{"compound": "BaNa2La", "space_group": "P4/mmm, tetragonal", "method": "DFT-r2SCAN", "Drude plasma energy ħω_p averaged over directions [eV]": 2.876, "unscreened plasma energy in the basal plane [eV]": 3.120, "bare c-axis plasma frequency ω_p,c [eV]": 2.310, "orientationally averaged ρλ figure of merit [10⁻¹⁶ Ω m²]": 20.32, "ab-plane ρ × λ [10⁻¹⁶ Ω m²]": 17.73, "ρλ along the c-axis [10⁻¹⁶ Ω m²]": 28.73}
{"compound": "Mg3ZnN", "space_group": "Pm-3m, cubic", "method": "DFT-PBEsol", "Drude plasma energy ħω_p averaged over directions [eV]": 4.510, "orientationally averaged ρλ figure of merit [10⁻¹⁶ Ω m²]": 16.32, "polycrystalline Poisson's ratio ν (Hill average)": 0.217, "polycrystalline longitudinal sound velocity [km/s]": 6.619, "polycrystalline transverse sound velocity [km/s]": 3.978, "Debye temperature (elastic) [K]": 527.0}
{"compound": "BaSrZn2SiGe", "space_group": "P3m1", "method": "DFT-PBEsol", "remark": "doubtful", "Drude plasma energy ħω_p averaged over directions [eV]": 2.271, "ρλ along the c-axis [10⁻¹⁶ Ω m²]": 136.3}
{"compound": "TiIr2In", "space_group": "I4/mmm, tetragonal", "method": "DFT-r2SCAN", "remark": "doubtful", "Drude plasma energy ħω_p averaged over directions [eV]": 5.005, "unscreened plasma energy in the basal plane [eV]": 2.300, "orientationally averaged ρλ figure of merit [10⁻¹⁶ Ω m²]": 15.01, "ab-plane ρ × λ [10⁻¹⁶ Ω m²]": 65.14}
{"compound": "AgAl5", "space_group": "Pmmm, orthorhombic", "method": "DFT-PBEsol", "Drude plasma energy ħω_p averaged over directions [eV]": 9.440, "orientationally averaged ρλ figure of merit [10⁻¹⁶ Ω m²]": 6.906}
{"compound": "TaV2W3", "space_group": "Amm2", "system": "on the lattice of TaNb2W3", "method": "DFT-PBEsol", "remark": "doubtful", "Drude plasma energy ħω_p averaged over directions [eV]": 5.793}
{"compound": "Y3Ir2Cu", "space_group": "P4/mmm, tetragonal", "method": "DFT-PBEsol", "Drude plasma energy ħω_p averaged over directions [eV]": 4.519, "unscreened plasma energy in the basal plane [eV]": 4.646, "bare c-axis plasma frequency ω_p,c [eV]": 4.255, "orientationally averaged ρλ figure of merit [10⁻¹⁶ Ω m²]": 13.37, "ab-plane ρ × λ [10⁻¹⁶ Ω m²]": 11.83, "ρλ along the c-axis [10⁻¹⁶ Ω m²]": 18.08}
{"compound": "AuIn2Sn2Sb", "space_group": "R-3m, rhombohedral", "method": "DFT-r2SCAN", "Drude plasma energy ħω_p averaged over directions [eV]": 7.393, "unscreened plasma energy in the basal plane [eV]": 7.862, "bare c-axis plasma frequency ω_p,c [eV]": 6.353, "orientationally averaged ρλ figure of merit [10⁻¹⁶ Ω m²]": 10.42, "ab-plane ρ × λ [10⁻¹⁶ Ω m²]": 9.642, "ρλ along the c-axis [10⁻¹⁶ Ω m²]": 12.43}
{"compound": "CuTaGe", "space_group": "I4/mmm, tetragonal", "method": "DFT-PBEsol", "remark": "doubtful", "Drude plasma energy ħω_p averaged over directions [eV]": 3.165, "unscreened plasma energy in the basal plane [eV]": 3.284, "bare c-axis plasma frequency ω_p,c [eV]": 2.911, "ρλ along the c-axis [10⁻¹⁶ Ω m²]": 30.74}
{"compound": "Y2NiN2", "space_group": "I4/mmm, tetragonal", "method": "DFT-r2SCAN", "remark": "doubtful", "Drude plasma energy ħω_p averaged over directions [eV]": 1.541, "unscreened plasma energy in the basal plane [eV]": 1.140, "bare c-axis plasma frequency ω_p,c [eV]": 2.127, "orientationally averaged ρλ figure of merit [10⁻¹⁶ Ω m²]": 77.77, "ρλ along the c-axis [10⁻¹⁶ Ω m²]": 42.59}
{"compound": "MoPt2", "space_group": "Fd-3m, cubic", "method": "DFT-r2SCAN", "remark": "doubtful: two programs disagree under PBEsol", "Drude plasma energy ħω_p averaged over directions [eV]": 1.515}
{"compound": "Zr2VAlN2", "space_group": "Imm2, orthorhombic", "system": "at the lattice parameters of Ti2VAlN2", "method": "DFT-PBEsol", "Drude plasma energy ħω_p averaged over directions [eV]": 3.431, "orientationally averaged ρλ figure of merit [10⁻¹⁶ Ω m²]": 12.27}
{"compound": "LaAu4Zn", "space_group": "F-43m", "method": "DFT-PBEsol", "Drude plasma energy ħω_p averaged over directions [eV]": 3.429, "orientationally averaged ρλ figure of merit [10⁻¹⁶ Ω m²]": 15.61, "polycrystalline longitudinal sound velocity [km/s]": 3.089}
{"compound": "GaBNSb", "space_group": "P3m1, trigonal", "system": "+2.4% equibiaxial strain in (0001)", "method": "DFT-PBEsol", "remark": "doubtful", "Drude plasma energy ħω_p averaged over directions [eV]": 2.698, "unscreened plasma energy in the basal plane [eV]": 3.039, "ρλ along the c-axis [10⁻¹⁶ Ω m²]": 78.23}
{"compound": "AgAuSn", "space_group": "I4mm, tetragonal", "method": "DFT-r2SCAN", "Drude plasma energy ħω_p averaged over directions [eV]": 7.041, "unscreened plasma energy in the basal plane [eV]": 7.566, "bare c-axis plasma frequency ω_p,c [eV]": 5.853, "orientationally averaged ρλ figure of merit [10⁻¹⁶ Ω m²]": 11.89, "ab-plane ρ × λ [10⁻¹⁶ Ω m²]": 10.73, "ρλ along the c-axis [10⁻¹⁶ Ω m²]": 15.16}
{"compound": "CaLa2InN", "space_group": "P4/mmm, tetragonal", "system": "at the lattice parameters of SrLa2InN", "method": "DFT-PBEsol", "remark": "doubtful", "Drude plasma energy ħω_p averaged over directions [eV]": 2.360, "unscreened plasma energy in the basal plane [eV]": 2.436, "bare c-axis plasma frequency ω_p,c [eV]": 2.199}
{"compound": "YPdAu4", "space_group": "F-43m", "method": "DFT-PBEsol", "Drude plasma energy ħω_p averaged over directions [eV]": 4.495, "orientationally averaged ρλ figure of merit [10⁻¹⁶ Ω m²]": 13.81, "polycrystalline Poisson's ratio ν (Hill average)": 0.354, "polycrystalline longitudinal sound velocity [km/s]": 3.806, "polycrystalline transverse sound velocity [km/s]": 1.810, "Debye temperature (elastic) [K]": 228.8}
{"compound": "LaAl3", "space_group": "Pm-3m, cubic", "method": "DFT-r2SCAN", "Drude plasma energy ħω_p averaged over directions [eV]": 5.670, "orientationally averaged ρλ figure of merit [10⁻¹⁶ Ω m²]": 14.05, "energy difference ΔE with respect to the P63/mmc phase [meV per atom]": 193.2}
{"compound": "Hf4NiGe", "space_group": "I422", "method": "DFT-r2SCAN", "Drude plasma energy ħω_p averaged over directions [eV]": 3.174, "unscreened plasma energy in the basal plane [eV]": 2.711, "bare c-axis plasma frequency ω_p,c [eV]": 3.942, "orientationally averaged ρλ figure of merit [10⁻¹⁶ Ω m²]": 13.59, "ab-plane ρ × λ [10⁻¹⁶ Ω m²]": 15.76, "ρλ along the c-axis [10⁻¹⁶ Ω m²]": 10.67}